First-principles data

bare W(110), surface W atom (bonded to H and 10 W; level with the adsorbate-free surface's top heavy atom; one of 2 alike) beside reacted PH3 (split into HP (on W) and 2 × H (on W)), coverage 0.88 per nm² by PBEsol ΔSCF on r²SCAN+rVV10 geometries (remark: its lab check passed, but had no case like this; other products may be lower) => W 4f7/2 core-level binding energy relative to E<sub>F</sub> (calibrated against one experimental peak) 31.21 eV, E<sub>B</sub>(W 4f7/2) − E<sub>B</sub>(substrate W 4f7/2) -0.18 eV